First-principles data

| Compound | System | Functional | Remark | Segregation energy from a substitutional site in bulk WSi2 (negative if bound) [eV] |
|---|---|---|---|---|
| Co on the Si site at the coincidence interface between tetragonal WSi2(110) and Ti-terminated TiN(111) | substituting on the most open Si site, one solute atom per 0.71 nm², matched at 4:9 surface cells, rotated by 0.2°, TiN strained by 1.2% and 0.4% | DFT-r2SCAN | not checked against measurements; an idealized interface, with no sites tried inside the TiN; may not be fully relaxed | -0.64 |